DFT results

## A15-type V3Ge, substitutional Cr impurity at the Ge site, Cr doping level: 25%
WC results
density of states within about 0.4 eV of the Fermi level: 1.094 states/eV per atom